Calculated properties

formula & space group & case & functional & remark & result \\
\hline
Ba2Bi5Ga & #107 & substitutional indium impurity at the gallium site, 1 in every 4 substituted & optB88-vdW & doubtful & mean density of states in a window of roughly ±0.4 eV centred on E_F 0.494 states/eV per atom \\
Co4FeNi4 & #139 & substitutional palladium impurity at the nickel site, 1 in every 12 substituted & r2SCAN meta-GGA & - & mean density of states in a window of roughly ±0.4 eV centred on E_F 0.933 states/eV per atom; degree of spin polarisation around E_F -71.48 %; total spin magnetic moment of the cell 38.74 Bohr magnetons; largest local spin magnetic moment μ_spin 3.039 Bohr magnetons \\
B2Mn & #12 & - & r2SCAN meta-GGA & - & mean density of states in a window of roughly ±0.4 eV centred on E_F 0.562 states/eV per atom \\
Na2Ni2S4Ti & #2 & substitutional platinum impurity at the nickel site, 1 in every 6 substituted & DFT-LDA & - & mean density of states in a window of roughly ±0.4 eV centred on E_F 0.546 states/eV per atom \\
Ga6PSb5 & #6 & neutral gallium vacancy (site 2 of 6), supercell of 24 atoms & HSE06 hybrid DFT & - & mean density of states in a window of roughly ±0.4 eV centred on E_F 0.270 states/eV per atom \\
MgPtTe & #216 & - & revTPSS & - & mean density of states in a window of roughly ±0.4 eV centred on E_F 0.176 states/eV per atom \\
CaCu3Ir4O12 & Im-3 & - & r2SCAN+rVV10 & - & mean density of states in a window of roughly ±0.4 eV centred on E_F 0.649 states/eV per atom \\
ordered Hf0.25Ti0.75MoC2 & #2 & substitutional nitrogen impurity at the carbon site (site 2 of 3), 1 in every 24 substituted & HISS & - & mean density of states in a window of roughly ±0.4 eV centred on E_F 0.160 states/eV per atom \\
CoInNiSb & #51 & neutral cobalt antisite on the antimony site, supercell of 32 atoms & HISS & - & mean density of states in a window of roughly ±0.4 eV centred on E_F 0.358 states/eV per atom; degree of spin polarisation around E_F -0.80 %; total spin magnetic moment of the cell 15.63 Bohr magnetons; largest local spin magnetic moment μ_spin 2.059 Bohr magnetons \\
AgZr4 & #139 & substitutional gold impurity at the silver site, 1 in every 5 substituted & HSE06 hybrid DFT & - & mean density of states in a window of roughly ±0.4 eV centred on E_F 0.801 states/eV per atom \\
ordered Sn0.2Ge0.8 & #12 & neutral germanium vacancy (site 3 of 4), supercell of 30 atoms & mBEEF & - & mean density of states in a window of roughly ±0.4 eV centred on E_F 0.222 states/eV per atom \\
GeNi2 & #194 & substitutional tantalum impurity at the germanium site, 8.33% Ta doping & MS-PBEl & - & mean density of states in a window of roughly ±0.4 eV centred on E_F 0.551 states/eV per atom \\